ordered AlP₀.₄As₀.₆(112̄0) slab in R3m, no. 160, 4.0 Å film
functional: vdW-DF2
remark: doubtful: it includes the strain energy of another functional's geometry
surface energy: 0.68 J/m2